Formula; Symmetry; System; Theory; Result
TaMo₂CrN₂ (tantalum molybdenum chromium nitride); P4mm; neutral chromium-site vacancy (V_{Cr}), 24 atoms/cell; PBEsol+DMFT; "largest lasting moment of a d shell in the paramagnet 2.567 μB; largest instantaneous moment of a d shell 2.996 μB"
Sc-Ru-Ga compound Sc₆RuGa₂; P-62m; (10-10) facet, 6.6 Å slab; PBEsol+DMFT; "largest lasting moment of a d shell in the paramagnet 0.038 μB; largest instantaneous moment of a d shell 1.460 μB; mass enhancement of the quasiparticles 1.005"
TiNb₃C₂N₂; I4/mmm; niobium-site antimony (Sb_{Nb}) (next to 2 C and 4 N), 1 out of 12; PBEsol+DMFT; "largest lasting moment of a d shell in the paramagnet 0.107 μB; largest instantaneous moment of a d shell 1.637 μB"
SrHfZr₂N₄ (strontium hafnium zirconium nitride); R3m; zirconium-site molybdenum (Mo_{Zr}) (site 2 of 2), 1 out of 8; PBEsol+DMFT; "largest lasting moment of a d shell in the paramagnet 0.142 μB; largest instantaneous moment of a d shell 1.679 μB"
Rh2O3(II)-type Fe2O3; Pbcn; (100) surface, 13.8 Å film; PBEsol+DMFT; "largest lasting moment of a d shell in the paramagnet 4.749 μB; largest instantaneous moment of a d shell 4.772 μB"
Fe-Pt compound FePt₃; P4/mmm; platinum-site gallium (Ga_{Pt}) (site 2 of 2), 1 out of 24; PBEsol+DMFT; "largest lasting moment of a d shell in the paramagnet 2.901 μB; largest instantaneous moment of a d shell 3.041 μB"
Na₂LiRhCl₆ (sodium lithium rhodium chloride); R3; neutral rhodium self-interstitial (Rhᵢ), 30 atoms/cell; PBEsol+DMFT; "largest lasting moment of a d shell in the paramagnet 1.740 μB; largest instantaneous moment of a d shell 1.830 μB"
RuP₃ (ruthenium phosphide); P-1; (001) facet, 10.9 Å slab; PBEsol+DMFT; "largest lasting moment of a d shell in the paramagnet 0.077 μB; largest instantaneous moment of a d shell 1.430 μB; mass enhancement of the quasiparticles 1.060"